DFT results

Calculations on an Ge atom occupying an Ru site in amorphous Ru50Zr50 (sample mean, one value per site) with r2SCAN (remark: a learned potential made the glass) yield a net atomic charge of Ge from Bader analysis of -0.97 e, a QTAIM atomic volume of Ge of 20.0 Å3, a local magnetic moment of Ge of 0 Bohr magnetons and a minimum interatomic distance to Ge of 2.60 Å.